Calculated properties

rhombohedral Sr2YSbO6(11-20) surface in R-3, rhombohedral, t_film = 11.7 Å
functional: PBEsol
surface energy: 1.20 J/m²

rhombohedral iron antimonide (Fe2Sb3) in R-3c, rhombohedral, (10-11) facet, t_film = 5.2 Å
functional: HISS
remark: doubtful: it includes the strain energy of another functional's geometry
surface energy: -0.09 J/m²

hexagonal HfPdIn intermetallic in P-62m, hexagonal, (10-10) facet, t_film = 19.7 Å
functional: r²SCAN
surface energy: 1.76 J/m²

tetragonal yttrium scandium arsenide (YScAs) in P4/nmm, tetragonal, (100) facet, t_film = 12.2 Å
functional: r²SCAN+SOC
surface energy: 1.27 J/m²